Simulation summary

Task: estimate the r²SCAN result for the 15 O atoms (those within 4 Å of the defect) at an O vacancy holding two H (charge 0; as two H on metals; the missing O was bonded to 1 In, 1 Ga and 1 Zn; nearest metals Ga at 1.7 Å, Zn at 2.1 Å, In at 2.2 Å, Zn at 3.4 Å and Ga at 3.5 Å) in amorphous In-Ga-Zn oxide (In:Ga:Zn = 2:1:2) (remark: not checked against measurements; a learned potential made the glass).
Answer: mean O 1s binding energy shift in the initial-state approximation, relative to the same atoms without the defect -0.03 eV

Task: estimate the r²SCAN result for the 9 O atoms (those within 4 Å of the defect) at an O vacancy (charge +2; the missing O was bonded to 5 Zn; nearest metals Zn at 2.3 Å, Zn at 2.3 Å, Zn at 2.4 Å, Zn at 2.6 Å and Zn at 2.7 Å) in amorphous Ga-Zn oxide (Ga:Zn = 1:5) (remark: not checked against measurements; a learned potential made the glass; includes a lasting rearrangement of the glass; without the cell's charged background, about 0.2 eV higher per unit of positive charge).
Answer: mean O 1s binding energy shift in the initial-state approximation, relative to the same atoms without the defect 0.25 eV

Task: estimate the r²SCAN result for the 14 O atoms (those within 4 Å of the defect) at an O vacancy holding one H (charge -1; as H on metal; the missing O was bonded to 2 Ga and 1 Zn; nearest metals Ga at 1.4 Å, Ga at 2.0 Å, Zn at 2.0 Å, Ga at 3.3 Å and Ga at 3.5 Å) in amorphous Ga-Zn oxide (Ga:Zn = 1:1) (remark: not checked against measurements; a learned potential made the glass; metals trap two of the electrons; includes a lasting rearrangement of the glass; without the cell's charged background, about 0.2 eV higher per unit of positive charge).
Answer: mean O 1s binding energy shift in the initial-state approximation, relative to the same atoms without the defect -0.02 eV

Task: estimate the r²SCAN result for the 16 O atoms (those within 4 Å of the defect) at an O vacancy holding one H (charge +1; as H on metal; the missing O was bonded to 1 Ga and 3 Zn; nearest metals Ga at 1.8 Å, Zn at 2.3 Å, Zn at 2.4 Å, Zn at 2.5 Å and Zn at 3.6 Å) in amorphous ternary oxide containing gallium and zinc in a mole ratio of 1 to 2 (remark: not checked against measurements; a learned potential made the glass; without the cell's charged background, about 0.2 eV higher per unit of positive charge).
Answer: mean O 1s binding energy shift in the initial-state approximation, relative to the same atoms without the defect -0.06 eV

Q: What does r²SCAN give for the 102 O atoms in amorphous In-Ga-Zn oxide (In:Ga:Zn = 1:4:1) (defect-free, quenched sample 8) (remark: not checked against measurements; a learned potential made the glass)?
A: The average initial-state O 1s binding energy shift of the 6 atoms coordinated by 1 In, 2 Ga and 1 Zn relative to the overall O average is 0.23 eV and the average initial-state O 1s binding energy shift of the 10 atoms coordinated by 1 In, 1 Ga and 1 Zn relative to the overall O average is -0.35 eV.

Task: estimate the r²SCAN result for the 13 O atoms (those within 4 Å of the defect) at an O vacancy holding one H (charge +1; as H on metal; the missing O was bonded to 3 In and 1 Ga; nearest metals In at 2.5 Å, In at 2.5 Å, In at 2.7 Å, Ga at 2.7 Å and In at 3.0 Å) in amorphous In-Ga oxide (In:Ga = 1:1) (remark: not checked against measurements; a learned potential made the glass; includes a lasting rearrangement of the glass; without the cell's charged background, about 0.2 eV higher per unit of positive charge).
Answer: mean O 1s binding energy shift in the initial-state approximation, relative to the same atoms without the defect 0.10 eV

Q: What does r²SCAN give for the 11 O atoms (those within 4 Å of the defect) at an O vacancy (charge +2; the missing O was bonded to 4 In; nearest metals In at 2.2 Å, In at 2.6 Å, In at 2.7 Å, In at 3.1 Å and In at 3.6 Å) in amorphous In-Ga-Zn-O (In:Ga:Zn = 3:1:1) (remark: not checked against measurements; a learned potential made the glass; without the cell's charged background, about 0.2 eV higher per unit of positive charge)?
A: The mean O 1s binding energy shift in the initial-state approximation, relative to the same atoms without the defect is -0.01 eV.

Task: estimate the r²SCAN result for the 12 O atoms (those within 4 Å of the defect) at an O vacancy (charge +2; the missing O was bonded to 2 In and 1 Zn; nearest metals In at 2.3 Å, In at 2.5 Å, Zn at 2.8 Å, Ga at 2.9 Å and Ga at 3.0 Å) in amorphous In-Ga-Zn-O (In:Ga:Zn = 2:1:3) (remark: not checked against measurements; a learned potential made the glass; without the cell's charged background, about 0.2 eV higher per unit of positive charge).
Answer: mean O 1s binding energy shift in the initial-state approximation, relative to the same atoms without the defect 0.00 eV

Q: What does r²SCAN give for the 13 O atoms (those within 4 Å of the defect) at an O vacancy holding one H (charge +1; as H on metal; the missing O was bonded to 3 Ga; nearest metals Ga at 1.8 Å, Ga at 1.8 Å, Ga at 3.3 Å, Ga at 3.4 Å and Ga at 3.4 Å) in amorphous In-Ga-Zn oxide (In:Ga:Zn = 1:3:2) (remark: not checked against measurements; a learned potential made the glass; without the cell's charged background, about 0.2 eV higher per unit of positive charge)?
A: The mean O 1s binding energy shift in the initial-state approximation, relative to the same atoms without the defect is -0.18 eV.

Task: estimate the r²SCAN result for the 14 non-hydroxyl O atoms (those within 4 Å of the defect) at interstitial H (charge +1; as a hydroxyl; nearest metals Ga at 2.3 Å, Ga at 2.8 Å, Ga at 2.9 Å, Zn at 2.9 Å and Ga at 3.1 Å) in amorphous ternary oxide containing gallium and zinc in a mole ratio of 5 to 1 (remark: not checked against measurements; a learned potential made the glass; without the cell's charged background, about 0.2 eV higher per unit of positive charge).
Answer: mean O 1s binding energy shift in the initial-state approximation, relative to the same atoms without the defect 0.01 eV